Computed values

Task: estimate the PBEsol result for monoclinic LiBi2NbSe6 (space group C2/m).
Answer: mean bond length between the Li site and its 7 nearest neighbours 2.957 Å

Task: estimate the AM05 result for LaHfAgN (space group Cmcm) (remark: doubtful: it includes the strain energy of another functional's geometry).
Answer: formation energy per atom -0.97 eV atom⁻¹

Task: estimate the PBEsol result for rhombohedral HgZn3S3Te (space group R3m).
Answer: average volume per atom 22.6 Å^3/atom

Task: estimate the r2SCAN result for MgAg2Mn2O6 (space group R-3).
Answer: conduction-band effective mass 1.37 m0

Q: What does MACE-MPA-0 (machine-learned potential) give for tetragonal Sc3Mn2Pd (space group P4/mmm)?
A: The average volume per atom is 17.6 Å^3/atom.

Task: estimate the PBEsol result for Ta2Fe3Ni4 (space group C2/m).
Answer: mean bond length between the Ta site and its 12 nearest neighbours 2.577 Å

Task: estimate the revTPSS result for tetragonal MnFe2Pt2Co (space group P4/mmm).
Answer: electronic DOS in a window of about ±0.2 eV centered on the Fermi energy 0.492 states/eV per atom, DOS spin polarization near E_F -39.58 % and largest local spin magnetic moment μ_spin 3.824 μB

Task: estimate the HSE06 result for ZnSe (space group P42/mnm) (+0.75% biaxial strain in the (100) plane).
Answer: lattice parameter c 4.079 Å, ρ_calc 4.887 g/cm³, mean NN distance 2.453 Å, distance from zinc to the closest atom in its first coordination shell 2.453 Å, maximum first-shell Zn–neighbour separation r_max 2.510 Å and ε_⊥ (normal to the (100) plane) -0.898 %
In experiments on unstrained ZnSe (zincblende, F-43m), the density is 5.27 g/cm³.

Task: estimate the PBEsol+DMFT result for MgFe2B2 (space group I4/mmm).
Answer: highest long-lived on-site d-electron moment in the paramagnetic (PM) phase 0.731 μB, largest instantaneous d-shell magnetic moment 1.837 μB and mass enhancement factor 1.936

Q: What does vdW-DF2 give for tetragonal Rb3CrO8 (space group I-42m)?
A: The formation energy per atom is -1.42 eV atom⁻¹.

Q: What does r2SCAN give for monoclinic Fe2Pt2Pd5 (space group C2/m) (ferromagnetic (110) planes stacked antiferromagnetically)?
A: The electronic DOS in a window of about ±0.4 eV centered on the Fermi energy is 0.898 states/eV per atom and the largest local spin magnetic moment μ_spin is 3.421 μB.

Q: What does r2SCAN give for triclinic ZnAl3AsSe4 (space group P1)?
A: The harmonic mean of the directional hole effective masses is 0.473 m0.

Task: estimate the PBEsol result for cubic TiNi2Sb (space group Fm-3m) (in the ZrNi2Sb lattice).
Answer: magnetic moment 0.00 μ_B/atom

Task: estimate the r2SCAN result for CrTa2CN2 (space group I4/mmm) (remark: doubtful).
Answer: formation energy per atom -0.80 eV atom⁻¹

Q: What does HISS give for tetragonal NiFe (space group P4_2/mmc) (Pmmm initial structure)?
A: The electronic DOS in a window of about ±0.2 eV centered on the Fermi energy is 0.272 states/eV per atom, the DOS spin polarization near E_F is -43.16 % and the largest local spin magnetic moment μ_spin is 3.380 μB.
In experiments on Fe0.5Ni0.5 (alloy, Fm-3m), the ordered moment is 2.6 μB (for Fe, neutron diffraction and magnetometry).

Task: estimate the PBEsol+DMFT result for Fe3Ni5 (space group R-3m) (at 7.5 GPa).
Answer: highest long-lived on-site d-electron moment in the paramagnetic (PM) phase 1.899 μB and largest instantaneous d-shell magnetic moment 2.415 μB

Task: estimate the LDA result for InS2 (space group P-3m1).
Answer: electronic DOS in a window of about ±0.2 eV centered on the Fermi energy 0.642 states/eV per atom and avg. Fermi velocity v_F 5.651 10⁵ m/s

Task: estimate the r2SCAN result for cubic Pd3Si (space group Pm-3m).
Answer: elastic stiffness coefficient c44 86.19 GPa, Hill-averaged Poisson ratio 0.342, longitudinal sound speed in the polycrystalline material 5.313 km/s, aggregate shear-wave velocity V_S 2.603 km/s and Θ_D (elastic) 359.7 K

Task: estimate the PBEsol result for orthorhombic Cs4Ag2PAs (space group Amm2) (+1.6% (100) biaxial strain) (remark: doubtful).
Answer: conduction-band effective mass 0.36 m0

Task: estimate the mBJ result for CaC2 (space group I4/mmm).
Answer: harmonic mean of the directional hole effective masses 2.683 m0

Task: estimate the HSEsol result for orthorhombic ZrSPo (space group Pnma).
Answer: calculated E_g 0.00 eV

Q: What does HISS give for rhombohedral Sc3Ag3VTe8 (space group R-3m)?
A: The magnetic moment is 0.18 μ_B/atom.

Task: estimate the HSE06 result for rhombohedral PbCd4Te5 (space group R3m).
Answer: calculated smallest direct gap 1.639 eV

Task: estimate the r2SCAN result for tetragonal Ba2Ag3Se2S2 (space group I4/mmm).
Answer: electronic DOS in a window of about ±0.2 eV centered on the Fermi energy 0.219 states/eV per atom